DFT results

When the reaction SiHCl₃* → SiHCl₂* + Cl* on Ru/Si-terminated CsCl-type RuSi(110) with 2.1 trimethylenemethane (tmm) per nm² preadsorbed (0.97 nm² cell, tmm: trimethylenemethane) is calculated with rev-vdW-DF2 (remark: this method missed its lab check on clean surfaces' barriers), the activation energy of the reverse reaction from the separately adsorbed products is 1.85 eV and the TS energy vs. gas-phase reactant is 0.14 eV.